Within DFT (PBE), WSe<sub>3</sub> (P6/mmm) (remark: doubtful: it includes the strain energy of another functional's geometry) is found to have an energy relative to the P4/ncc phase of 233.2 meV per atom.
WO<sub>3</sub> (P-42<sub>1</sub>m) was studied in CHGNet 0.3.0 (machine-learned potential) (remark: doubtful), where its energy relative to the P4/ncc phase equals -0.570 meV per atom.